compound; symmetry; system; functional; remark; result
orthorhombic Cd₂SrS₃; Immm, No. 71; -; DFT (PBEsol); doubtful; "relative permittivity εr (electronic contribution, averaged over directions) 7.695; static refractive index n(0) averaged over directions 2.774"
Cs4STe; R-3m; -; hybrid DFT (HSE06); -; average electron effective mass 0.34 m0
orthorhombic TaOsFeZn; Imm2, No. 44; -; hybrid DFT (HSE06); doubtful; cell volume per atom 15 A^3/atom
tetragonal NbVPd₂; P4/mmm, No. 123; on the lattice of TaNbPd2; DFT (r2SCAN); -; "density of states N(E) averaged over approximately EF ± 0.2 eV 0.972 states/eV per atom; mean magnitude of the group velocity on the Fermi surface 3.763 10⁵ m/s"
trigonal Nb₂C (niobium subcarbide); P3̄m1, No. 164; -; OFR2; -; cell volume per atom 14 A^3/atom
monoclinic BaCaSn₃O₈; Cm, No. 8; -; DFT (r2SCAN); -; "ρ 5.625 g/cc; average nearest-neighbor distance 2.115 Å; a 11.86 Å; lattice parameter b 6.459 Å; c 5.424 Å; β angle of the conventional unit cell 110.0 degrees"
tetragonal La₂AuO₂; I4/mmm, No. 139; on the lattice of Y2AuO2; DFT (PBEsol); -; ρλ figure of merit for c-axis transport 324.6 10⁻¹⁶ Ω m²
KNaTl2I4; P2/m; -1.5% uniaxial strain along [100]; evGW@r2SCAN; -; calculated lowest direct bandgap 4.854 eV
tetragonal SrNi₂Si₂; I4/mmm, No. 139; -3.6% biaxial strain in the (001) plane; HSE12s; -; calculated VBM–CBM gap 0.0 eV
monoclinic Zn₂As₂O₇ (zinc pyroarsenate); C2/m, No. 12; -; DFT (r2SCAN); -; calculated VBM–CBM gap 2.8 eV
tetragonal ordered Sn₀.₁₂₅Si₀.₈₇₅; P4̄m2, No. 115; -1% biaxial strain in the (001) plane; GFN1-xTB (tight binding); -; "total energy per atom referenced to zero strain 1.753 meV/atom; average in-plane stress (σxx + σyy)/2 (tensile > 0) -1.184 GPa"
GePdNi2Si2; P4mm; -; DFT (PBEsol); -; "second-order elastic constant C33 291.9 GPa; second-order elastic constant C44 18.13 GPa; unscreened plasma energy averaged over polarisation directions 5.187 eV; in-plane Drude plasma frequency 5.392 eV; ωp ∥ c 4.750 eV; orientationally averaged ρλ figure of merit 10.33 10⁻¹⁶ Ω m²"
trigonal Ga₂NAs; P3m1, No. 156; -1% biaxial strain in the (0001) plane; DFT (r2SCAN); -; "phonon-limited in-plane resistivity ρab at 300 K 34.45 micro-ohm cm; ρph(300 K) along c 53.80 micro-ohm cm; electron-phonon coupling parameter 0.245; average distance an electron travels between collisions at 300 K 15.62 nm"
hexagonal PdAg; P6̄m2, No. 187; -; MACE-MPA-0 (machine-learned potential); -; formation energy per atom 0.0 eV atom⁻¹
trigonal Sn₂Ge₉Si; P3m1, No. 156; -; SevenNet-0 (machine-learned potential); -; "polycrystalline shear modulus in the Voigt-Reuss-Hill approximation 10.57 GPa; isotropic Young's modulus in the Voigt–Reuss–Hill (VRH) scheme 29.37 GPa; second-order elastic constant C11 57.06 GPa; second-order elastic constant C12 35.89 GPa; second-order elastic constant C13 35.40 GPa; second-order elastic constant C33 70.35 GPa"
In4GaAs4Sb; R3m; -; PET-MAD-S 1.6 (machine-learned potential); -; "second-order elastic constant C44 21.80 GPa; ν (Hill average) 0.299; hardness (Vickers, empirical estimate) 3.782 GPa; polycrystalline longitudinal elastic wave velocity vl 3.970 km s⁻¹; speed of sound (shear waves, polycrystal) 2.127 km s⁻¹; Debye characteristic temperature from elastic data 231.5 K"